| Crystal | Symmetry | Case | Method | Remark | Result | measured |
|---|---|---|---|---|---|---|
| cubic I1 K2 La1 O6 | Fm-3m | - | r²SCAN | - | lattice constant a 8.495 Å | - |
| trigonal Sc₂HfRu₃ intermetallic | P-3m1 | neutral Ru antisite on the Hf site, 36-atom supercell, elemental reference states | HSE06 | doubtful: it includes the strain energy of another functional's geometry | defect formation energy 2.9 eV | - |
| orthorhombic barium gallium germanide (Ba₃Ga₂Ge₂) | Immm | (0 1 0) slab, 5.0 Å slab | PBEsol | - | work function 2.2 eV | - |
| tetragonal Co4 P1 Si3 Y2 | P4mm | - | r²SCAN | doubtful: the average over energy may be far from the value at the Fermi level itself, and can even change the other way | spin polarisation near the Fermi level 12.62 % | - |
| monoclinic Sc₃Au₂Ga₄ intermetallic | C2/m | (0 0 1) slab, 14.6 Å slab | HSE12s | - | calculated band gap 0.0 eV | - |
| monoclinic silver bichromate (Ag₂Cr₂O₇) | C2/m | vanadium dopant on a Cr site, sublattice concentration 1/6 | r²SCAN+rVV10 | doubtful: the moment doesn't fit the electron count, so bands are partly filled on this k-mesh | net spin moment of the cell 0.573 μB; largest spin moment on one atom 0.119 μB | - |
| orthorhombic cesium potassium chloride (CsK₂Cl₃) | Immm | (0 1 0) slab, 9.8 Å slab | r²SCAN | - | surface energy 0.1 J/m2 | - |
| tetragonal Ti₃NbMoAl₃ intermetallic | P4mm | Ge dopant on an Al site (next to 4 Al, 4 Nb and 4 Ti), sublattice concentration 1/12 | vdW-DF-cx | doubtful: it includes the strain energy of another functional's geometry | substitution energy -0.6 eV | - |
| Ga3Al3P2As4 | Pmm2 | Sn substituting for Ga (next to 3 As and 1 P), 1 in 6 | PBEsol | - | calculated widest gap near the Fermi level 0.948 eV; calculated gap between filled and empty levels 0.000 eV | - |
| orthorhombic potassium zirconium fluoride (KZrF₅) | Immm | - | r²SCAN+D3(BJ)-ATM | - | calculated band gap 6.8 eV | - |
| hexagonal Au₅Cu intermetallic | P-62m | - | r²SCAN | - | volume 17 Å³/atom | - |
| tetragonal Co₅Pd intermetallic | P4/mmm | (1 1 0) slab, 7.2 Å slab | WC | - | net moment 1.5 μB/atom | - |
| orthorhombic ZrTa₃Ga₂ intermetallic | Fmm2 | - | HSE06 | - | calculated band gap 0.0 eV | - |
| Sr6S5Se | C2/m | - | r²SCAN+rVV10 | - | hole mass (harmonic mean over directions) 0.540 m_e | - |
| orthorhombic Cd2 Mg1 S1 Te2 | Imm2 | (0 1 0) slab, 19.9 Å slab | optB86b-vdW | doubtful: it includes the strain energy of another functional's geometry | surface energy 0.4 J/m2 | - |
| cubic cesium hexachlororuthenate (Cs₂RuCl₆) | Fm-3m | Rb dopant on a Cs site, sublattice concentration 1/8 | r²SCAN | - | net spin moment of the cell 8 μB | - |
| Cs2PdSeTe | Imm2 | neutral Cu interstitial, 35-atom cell, from the pure elements | r²SCAN | - | defect formation energy 2.0 eV | - |
| ilmenite CdSnO3 | R-3 | - | r²SCAN+D3(BJ)-ATM | - | calculated widest gap near the Fermi level 1.799 eV; calculated gap between filled and empty levels 1.799 eV | band gap 3.07 eV (ilmenite) |
| SbAsTe3 | C2/m | - | HSE03 | - | calculated smallest direct gap 0.496 eV | - |
| orthorhombic Mg₁₄YSn intermetallic | Amm2 | Cd dopant on a Mg site (site 4 of 7), sublattice concentration 1/42 | HSE06 | - | substitution energy -0.3 eV | - |
| tetragonal Au1 Br4 Cl2 Cs2 Cu1 | I4/mmm | (1 0 0) slab, 14.9 Å slab | SCAN+rVV10 | - | ionization energy 6.0 eV | - |
| hexagonal CuAl₅ intermetallic | P-6m2 | - | LDA | - | density of states within about 0.4 eV of the Fermi level 0.406 states/eV per atom | - |
| Ba4SbBr5 | C2/m | Se substituting for Br (3-fold site), 1 in 15 | r²SCAN | - | net spin moment of the cell 1 μB; largest spin moment on one atom 0.282 μB | - |
| orthorhombic Ti₂Fe₄AlGa intermetallic | Pmma | - | r²SCAN | doubtful: the cells may be in different spin or electronic states, so their differences needn't come from the stated change | density of states within about 0.4 eV of the Fermi level 0.650 states/eV per atom; spin polarisation near the Fermi level -15.74 %; largest spin moment on one atom 2.042 μB | - |